Formula; Space group; Case; Theory; Remark; Result
monoclinic In3Ga3AsSb5; Cm, monoclinic; neutral antisite In on the Ga sublattice (next to 4 Sb), calculated in a cell of 36 atoms; r2SCAN+SOC; -; average DOS within approximately ±0.4 eV of the Fermi level 0.048 states/eV per atom
FeCo3Al4; P4/mmm; -; PBEsol; -; "average DOS within approximately ±0.4 eV of the Fermi level 0.598 states/eV per atom; spin polarization around the Fermi energy -20.18 %; largest local magnetic moment (spin contribution) 0.429 Bohr magnetons"
trigonal SnPt4Se10; P-3m1, trigonal; neutral antisite Se on the Pt sublattice (site 2 of 2), calculated in a cell of 45 atoms; rev-vdW-DF2; -; average DOS within approximately ±0.4 eV of the Fermi level 0.189 states/eV per atom
tetragonal Pd4In3Al; P4/mmm, tetragonal; substitutional Mg on the In site (next to 1 Al, 5 In and 8 Pd), 1 of 12 replaced; HSE06; -; average DOS within approximately ±0.4 eV of the Fermi level 0.243 states/eV per atom
orthorhombic ScCoP; Pnma, orthorhombic; -; HISS; -; average DOS within approximately ±0.4 eV of the Fermi level 0.452 states/eV per atom
rhombohedral IrPt3Sb8; R-3, rhombohedral; neutral Sb vacancy (next to 3 Pt and 1 Sb), calculated in a cell of 24 atoms; r2SCAN; -; average DOS within approximately ±0.4 eV of the Fermi level 0.376 states/eV per atom
trigonal Ag8Cu; P-31m, trigonal; -; HSE12; doubtful; average DOS within approximately ±0.4 eV of the Fermi level 0.258 states/eV per atom
monoclinic BaCa3Sn2Sb4; C2, monoclinic; -; r2SCAN; -; average DOS within approximately ±0.4 eV of the Fermi level 0.363 states/eV per atom
tetragonal Nb5Se4; I4/m, tetragonal; substitutional Zn on the Nb site (7-fold site), 1 of 15 replaced; r2SCAN+rVV10; -; average DOS within approximately ±0.4 eV of the Fermi level 0.462 states/eV per atom
rhombohedral Co3Al3Si; R-3m, rhombohedral; neutral native Si interstitial, calculated in a cell of 28 atoms; BLYP; -; "average DOS within approximately ±0.4 eV of the Fermi level 0.584 states/eV per atom; largest local magnetic moment (spin contribution) 0.002 Bohr magnetons"
D019 Ni3In; -; substitutional Ag on the Ni site, 16.7% Ag doping; GAM; doubtful; "average DOS within approximately ±0.4 eV of the Fermi level 1.008 states/eV per atom; total magnetic moment per cell 0.000 Bohr magnetons"
monoclinic Si5C; P2/m, monoclinic; substitutional As on the Si site (site 3 of 5), 1 of 20 replaced; LDA; -; average DOS within approximately ±0.4 eV of the Fermi level 0.125 states/eV per atom
orthorhombic Nb2MoReSe8; Pmm2, orthorhombic; -; LDA; -; average DOS within approximately ±0.4 eV of the Fermi level 0.548 states/eV per atom
HgMoIr2; P4/mmm; -; LDA; -; average DOS within approximately ±0.4 eV of the Fermi level 0.566 states/eV per atom
hexagonal Y6GaBi2; P-62m, hexagonal; neutral native Ga interstitial, calculated in a cell of 27 atoms; r2SCAN; -; average DOS within approximately ±0.4 eV of the Fermi level 0.982 states/eV per atom
CoSbTe; P21/c; -; OFR2; doubtful: the average over energy may be far from the value at the Fermi level itself, and can even change the other way; average DOS within approximately ±0.4 eV of the Fermi level 0.319 states/eV per atom
tetragonal Ti2Mn2Co2GaAl; P-4m2, tetragonal; neutral antisite Al on the Co sublattice, calculated in a cell of 32 atoms; r2SCAN; doubtful; "average DOS within approximately ±0.4 eV of the Fermi level 0.767 states/eV per atom; spin polarization around the Fermi energy -33.19 %; total magnetic moment per cell 30.3 Bohr magnetons; largest local magnetic moment (spin contribution) 3.520 Bohr magnetons"
Ta3WCu4Al4; Cm; Zr substituting for Ta (next to 5 Al, 7 Cu, 3 Ta and 1 W), 11.1% Zr; r2SCAN; doubtful: the average over energy may be far from the value at the Fermi level itself, and can even change the other way; average DOS within approximately ±0.4 eV of the Fermi level 0.425 states/eV per atom
tetragonal Fe4CoAl; P4/mmm, tetragonal; neutral Fe vacancy (14-fold site), calculated in a cell of 24 atoms; optPBE-vdW; -; "average DOS within approximately ±0.4 eV of the Fermi level 0.814 states/eV per atom; spin polarization around the Fermi energy -35.32 %; total magnetic moment per cell 40.77 Bohr magnetons; largest local magnetic moment (spin contribution) 2.659 Bohr magnetons"
tetragonal TiMo5Al2; P-4m2, tetragonal; substitutional Zn on the Al site, 25% Zn doping; HSE06; -; average DOS within approximately ±0.4 eV of the Fermi level 0.503 states/eV per atom
cubic IrSn2; Fm-3m, cubic; substitutional Ag on the Sn site, 1 of 16 replaced; vdW-DF3-opt2; -; average DOS within approximately ±0.4 eV of the Fermi level 0.486 states/eV per atom
Ru8Si; C2/m; -; SOGGA; -; average DOS within approximately ±0.4 eV of the Fermi level 0.960 states/eV per atom
monoclinic Mn4PAs3; Pm, monoclinic; -; HSE06; -; "average DOS within approximately ±0.4 eV of the Fermi level 0.416 states/eV per atom; spin polarization around the Fermi energy -21.86 %; largest local magnetic moment (spin contribution) 3.188 Bohr magnetons"
tetragonal SrNi4SbAs2; P4/mmm, tetragonal; neutral native Sr interstitial, calculated in a cell of 32 atoms; r2SCAN; -; average DOS within approximately ±0.4 eV of the Fermi level 0.785 states/eV per atom
TiPdGe; P-6m2; -; r2SCAN; -; average DOS within approximately ±0.4 eV of the Fermi level 0.544 states/eV per atom
orthorhombic Y4IrTe3; Cmmm, orthorhombic; substitutional Sc on the Y site (next to 2 Ir and 4 Te), 1 of 16 replaced; optB88-vdW; -; average DOS within approximately ±0.4 eV of the Fermi level 0.634 states/eV per atom
triclinic Hf7ZrN8; P-1, triclinic; neutral Hf vacancy (site 4 of 4), calculated in a cell of 32 atoms; PBEsol; -; average DOS within approximately ±0.4 eV of the Fermi level 0.255 states/eV per atom
tetragonal Nb10FeCo; I4/mmm, tetragonal; -; r2SCAN; -; "average DOS within approximately ±0.4 eV of the Fermi level 1.014 states/eV per atom; spin polarization around the Fermi energy 10.87 %; largest local magnetic moment (spin contribution) 2.070 Bohr magnetons; excess enthalpy over a mechanical mixture of P4/mmm Nb5Fe and P4/mmm Nb5Co -21.49 meV/atom"
MgZr6N; P-1; -; r2SCAN; -; average DOS within approximately ±0.4 eV of the Fermi level 0.878 states/eV per atom
hexagonal TiNbGaC; P-6m2, hexagonal; substitutional Hf on the Nb site, 1 of 8 replaced; PBEsol; -; average DOS within approximately ±0.4 eV of the Fermi level 0.325 states/eV per atom
MgScAu4Zn2; R-3m; neutral Au-on-Zn antisite, 32-atom cell; r2SCAN; -; average DOS within approximately ±0.4 eV of the Fermi level 0.322 states/eV per atom
orthorhombic NiCu5Al2; Fddd, orthorhombic; substitutional Zn on the Al site, 1 of 8 replaced; PBEsol; -; average DOS within approximately ±0.4 eV of the Fermi level 0.380 states/eV per atom